Simulation summary

Pb$_{2}$SrSb$_{2}$ (space group R$\bar{3}$m) by r2SCAN+rVV10 -> centroid of the occupied Sb 5p PDOS (E$_{F}$ = 0) -2.47 eV
Ti$_{4}$GaSe$_{8}$ (space group R$\bar{3}$m) by r2SCAN meta-GGA -> centroid of the occupied Se 4p PDOS (E$_{F}$ = 0) -3.39 eV
Bi$_{2}$AgGeTe$_{4}$ (space group P2/m) by r2SCAN+rVV10 -> centroid of the occupied Te 5p PDOS (E$_{F}$ = 0) -3.47 eV
GaZr$_{3}$C$_{2}$ (space group P6$_{3}$/mmc) by r2SCAN meta-GGA -> centroid of the occupied C 2p PDOS (E$_{F}$ = 0) -2.94 eV
Au$_{2}$GeTe$_{3}$ (space group Cmc2$_{1}$) by r2SCAN+rVV10 -> centroid of the occupied Te 5s PDOS (E$_{F}$ = 0) -12.16 eV, Te 5p orbital occupancy per atom 4.3, centroid of the occupied Te 5p PDOS (E$_{F}$ = 0) -3.76 eV
ZrLa$_{3}$Sb$_{5}$ (space group P6$_{3}$/mcm) by r2SCAN+rVV10 -> centroid of the occupied Sb 5s PDOS (E$_{F}$ = 0) -9.13 eV, Sb 5p orbital occupancy per atom 3.5, centroid of the occupied Sb 5p PDOS (E$_{F}$ = 0) -2.38 eV
Y$_{4}$GeAs$_{2}$ (space group I$\bar{4}$2d) by r2SCAN meta-GGA -> centroid of the occupied As 4s PDOS (E$_{F}$ = 0) -11.36 eV, As 4p orbital occupancy per atom 3.9, centroid of the occupied As 4p PDOS (E$_{F}$ = 0) -3.38 eV
MoTaSe$_{2}$S$_{2}$ (space group P$\bar{6}$m2) by r2SCAN+rVV10 -> centroid of the occupied S 3p PDOS (E$_{F}$ = 0) -3.37 eV
Y<sub>2</sub>MnNi<sub>3</sub>P<sub>4</sub> (space group P-4m2, tetragonal) by r2SCAN meta-GGA -> centroid of the occupied P 3p PDOS (E$_{F}$ = 0) -4.85 eV
Cr$_{4}$CuTlSe$_{8}$ (space group F$\bar{4}$3m) by r2SCAN meta-GGA -> centroid of the occupied Cr 3d PDOS (E$_{F}$ = 0) -2.30 eV, Se 4p orbital occupancy per atom 4.6, centroid of the occupied Se 4p PDOS (E$_{F}$ = 0) -3.09 eV
Bi$_{2}$Y$_{6}$Sb$_{3}$Te (space group C2/m) by r2SCAN+rVV10 -> centroid of the occupied Te 5p PDOS (E$_{F}$ = 0) -4.17 eV
VSbTe$_{4}$ (space group C2/m) by r2SCAN+rVV10 -> centroid of the occupied Te 5s PDOS (E$_{F}$ = 0) -10.90 eV, Te 5p orbital occupancy per atom 4.3, centroid of the occupied Te 5p PDOS (E$_{F}$ = 0) -2.46 eV
Ba2In2Sn2As (space group C2/m) by r2SCAN meta-GGA -> centroid of the occupied As 4p PDOS (E$_{F}$ = 0) -2.01 eV
Ta$_{4}$Zr$_{2}$C$_{3}$As$_{3}$ (space group C2/c) by r2SCAN meta-GGA -> centroid of the occupied As 4s PDOS (E$_{F}$ = 0) -11.86 eV, As 4p orbital occupancy per atom 3.7, centroid of the occupied As 4p PDOS (E$_{F}$ = 0) -3.89 eV
Ta8VC4S8 (space group R-3m) by r2SCAN meta-GGA -> centroid of the occupied S 3p PDOS (E$_{F}$ = 0) -4.19 eV
Y8GaAs3Se4 (space group R-3m) by r2SCAN meta-GGA -> centroid of the occupied As 4s PDOS (E$_{F}$ = 0) -11.32 eV, As 4p orbital occupancy per atom 4.0, centroid of the occupied As 4p PDOS (E$_{F}$ = 0) -3.16 eV, Se 4p orbital occupancy per atom 4.7, centroid of the occupied Se 4p PDOS (E$_{F}$ = 0) -4.69 eV
In$_{2}$MnSe$_{2}$S$_{2}$ (space group R3m) by r2SCAN+rVV10 -> centroid of the occupied Se 4p PDOS (E$_{F}$ = 0) -3.38 eV, S 3p orbital occupancy per atom 4.8, centroid of the occupied S 3p PDOS (E$_{F}$ = 0) -3.42 eV
AgAsSe (space group P2$_{1}$) by r2SCAN meta-GGA -> centroid of the occupied Se 4p PDOS (E$_{F}$ = 0) -3.11 eV
As1 Br2 La2 (space group P-3m1) by r2SCAN+rVV10 -> centroid of the occupied As 4p PDOS (E$_{F}$ = 0) -2.75 eV, Br 4p orbital occupancy per atom 5.3, centroid of the occupied Br 4p PDOS (E$_{F}$ = 0) -4.85 eV
Tl$_{3}$Fr$_{2}$Sb (space group C2/c) by r2SCAN meta-GGA -> centroid of the occupied Sb 5p PDOS (E$_{F}$ = 0) -1.60 eV
La6BiSe3S2 (space group C2/m) by r2SCAN+rVV10 -> centroid of the occupied Bi 6p PDOS (E$_{F}$ = 0) -2.38 eV, Se 4p orbital occupancy per atom 4.5, centroid of the occupied Se 4p PDOS (E$_{F}$ = 0) -4.35 eV, S 3p orbital occupancy per atom 4.5, centroid of the occupied S 3p PDOS (E$_{F}$ = 0) -4.67 eV
Y$_{5}$AsSe$_{5}$ (space group C2/m) by r2SCAN+rVV10 -> centroid of the occupied Se 4p PDOS (E$_{F}$ = 0) -4.30 eV
Sn$_{2}$Zr$_{5}$C$_{3}$ (space group R$\bar{3}$m) by r2SCAN meta-GGA -> centroid of the occupied C 2p PDOS (E$_{F}$ = 0) -3.36 eV
La$_{2}$AsSe (space group R$\bar{3}$m) by r2SCAN+rVV10 -> centroid of the occupied As 4p PDOS (E$_{F}$ = 0) -2.61 eV, Se 4p orbital occupancy per atom 4.5, centroid of the occupied Se 4p PDOS (E$_{F}$ = 0) -4.25 eV